DFT results

When the Cd<sub>i</sub><sup>0</sup> defect in CdSn<sub>2</sub>S<sub>3</sub> (Imm2) (30-atom cell, from the pure elements) is calculated with DFT-LDA (remark: doubtful: it includes the strain energy of another functional's geometry), the energy of formation is 0.86 eV. We ran r2SCAN meta-GGA on the V<sub>Y</sub><sup>0</sup> defect (site 2 of 2) in Y<sub>6</sub>Sb<sub>5</sub>Se (C2/m) (36-atom cell, from the pure elements) (remark: doubtful) and found that its energy of formation is 3.72 eV. We ran vdW-DF-cx on a neutral Pt vacancy in La8RuIrPt2 (P2/m) (24-atom cell, from the pure elements) (remark: doubtful: it includes the strain energy of another functional's geometry) and found that its energy of formation is 2.52 eV. We ran PET-OMat-S (machine-learned potential) on the V<sub>Pb</sub><sup>0</sup> defect (site 2 of 8) in Pb<sub>8</sub>S<sub>5</sub>Se<sub>3</sub> (Pmm2) (32-atom cell, from the pure elements) and found that its energy of formation is 1.85 eV. We ran SevenNet-0 (machine-learned potential) on the V<sub>Au</sub><sup>0</sup> defect (13-fold site) in MgAu<sub>8</sub>Al<sub>2</sub> (P-1) (33-atom cell, from the pure elements) and found that its energy of formation is 0.22 eV. When the Au<sub>Zn</sub><sup>0</sup> defect in CaAu<sub>6</sub>Zn<sub>6</sub> (P6/mmm) (39-atom cell, from the pure elements) is calculated with SG4 (remark: doubtful: it includes the strain energy of another functional's geometry), the energy of formation is 0.22 eV. We ran rev-vdW-DF2 on the Ag<sub>Sc</sub><sup>0</sup> defect in ScAg<sub>2</sub>Sb (P4/mmm) (32-atom cell, from the pure elements) (remark: doubtful: it includes the strain energy of another functional's geometry) and found that its energy of formation is 2.58 eV. When the Si<sub>Ge</sub><sup>0</sup> defect (next to 1 Ge, 2 Si and 1 Sn) in SnGe<sub>2</sub>Si<sub>13</sub> (Cm) (32-atom cell, from the pure elements) is calculated with HSE06 hybrid DFT (remark: doubtful: it includes the strain energy of another functional's geometry), the energy of formation is -0.01 eV.